compound, space group, case, functional, remark, result
ZrO2, P42/nmc, Fe on Zr's site, r²SCAN with HSE06 band edges, a further charge may be stable; this method missed its lab check, highest stable charge 1 e
rhombohedral Bi2Se3, R-3m, Co on Bi's site, DD-RSH-CAM, a further charge may be stable; this method missed its lab check, highest stable charge 0.00 e; lowest stable charge -1 e